DFT results

Q: What does r2SCAN on HSE06 geometries give for La on Zr's site next to Ta on Zr's site in monoclinic ZrO2 (space group P21/c) (charge +1, spin 1/2, about C1 symmetry, nucleus: Zr with 7 O at 2.01 to 2.71 Å, 2.71 Å from the atom with the most spin) (remark: hardly checked against measurements for such a metal; a lower, rearranged state exists; the isotropic part lacks core polarization; in a test radical the isotropic part was over 25% off the all-electron value)?
A: The anisotropic component (A∥ − A_iso)/2 of the ⁹¹Zr hyperfine tensor is 0.43 MHz.